Task: estimate the MS2 result for SiGe5N8 (R-3m) (remark: doubtful: it includes the strain energy of another functional's geometry).
Answer: ΔH$_{mix}$ relative to Si$_{3}$N$_{4}$ (Fd$\bar{3}$m) and Ge$_{3}$N$_{4}$ (Fd$\bar{3}$m) 2.635 meV/atom